Simulation summary

formula & symmetry & case & method & remark & result & experiment \\
\hline
Mo1 Nb2 Si1 Te6 & No. 62 & - & r2SCAN+rVV10 & - & calculated bandgap energy 0.6 eV & - \\
LiNbO3-type MgTiO3 & R3c & - & r2SCAN & - & magnetic moment 0.0 μB/atom & - \\
Fe1 Gd1 Ni4(001) surface & No. 51 & - & r2SCAN & - & work function 3.9 eV & - \\
Bi4 Co1 Mn7 Sb4 & No. 12 & - & r2SCAN & - & atomic volume 22 Å^3/atom & - \\
Bi3 Nb1 O7 & No. 4 & - & HSE06 & - & ε(0) 41 & Bi3 Nb1 O7 (tetragonal fluorite): static permittivity = 90 (ceramic, at microwave frequency) \\
Ge8 Sr1 & No. 164 & temperature: 300 & Boltzmann equation in PET-MAD, on a structure that the potential relaxed and DFT didn't & without scattering by electrons; metallic, and in good metals electrons carry most of the heat; the lattice part leaves out scattering by electrons, so may be too high & κph,b (300 K, MLIP + BTE) 12.25 W/(m·K); phonon thermal conductivity along the c axis at 300 K from the BTE with an ML potential 7.38 W/(m·K) & - \\
NbV3O6 & R3 & double counting: following, bands: r2scan, kelvin: 600, wavelength: 633 & r2SCAN+DMFT at 600 K with no U on the anions, paramagnetic, at long wavelengths & - & long-wavelength index of refraction from dynamical mean-field theory 2.89 & - \\
Na6 Ni3 Si34 & No. 166 & temperature: 300 & r2SCAN & - & Γ_4ph/Γ_total of heat-carrying phonons at 300 K (r2SCAN, BTE) 14.6 %; phonon mean free path at 50% cumulative lattice thermal conductivity at 300 K (BTE, r2SCAN) 91.7 nm & - \\
As2 Be3 Ge1 Na3 & No. 189 & - & r2SCAN & - & shear modulus of elasticity 27 GPa; modulus of elasticity 68 GPa & - \\
GeTeO5 & C2/c & (100) surface & r2SCAN & - & IP 9.3 eV & - \\
Ir1 Te3 & No. 14 & - & r2SCAN+rVV10 & - & mass per unit volume 9.36 g/cm^3; formation energy ΔEcp relative to the most competing phases 16 meV per atom; atomization energy per atom 4.05 eV atom⁻¹ & Ir1 Te3 (phase not stated): density = 9.5 g/cm³ (298 K) \\
double perovskite Sr2VMoO6 & - & - & r2SCAN & - & formation energy -2.9 eV atom⁻¹ & - \\
cubic double perovskite Sr2AlSbO6 & - & - & r2SCAN & - & incompressibility 177 GPa & - \\
B2 Ir2 La1 & No. 70 & - & SCAN & - & calculated bandgap energy 0.0 eV & - \\
Al9 Sb7 Te3 & No. 44 & - & r2SCAN+rVV10 & - & magnetic moment 0.0 μB/atom & - \\
Br19 Li1 Rb4 Sn8 Te1 & No. 3 & - & HSEsol & - & atomic volume 32 Å^3/atom & - \\